Calculated properties

Be (P63/mmc), in shear on (0001) along [1-100], other stresses relaxed by RPBE (remark: not checked against measurements) -> shear strain (engineering) at peak stress 14 %
orthorhombic platinum silicide (PtSi) (Pnma), MnP-type phase, lattice parameters b < a < c, shear deformation in the (010)[100] system with relaxation of the other stresses by RPBE (remark: not checked against measurements; in r2SCAN the structure is unstable, or nearly so, even before it's strained; another distortion may set in much earlier; the structure may change to another form before the highest stress; earlier instabilities weren't tested; the crystal gives way abruptly) -> shear strain (engineering) at peak stress 39.4 %
cubic silver (Ag) (Fm3̄m), under (111)[11̄0] shear, all other stress components relaxed by r²SCAN (remark: not checked against measurements; so low a stress is rough, and there may be a later peak) -> shear strain (engineering) at peak stress 12.2 %